Computed values

At the G0W0+BSE level, ordered Sn0.25Si0.75O2 [Cmmm, No. 65] shows a n_BSE(589 nm) of 1.842.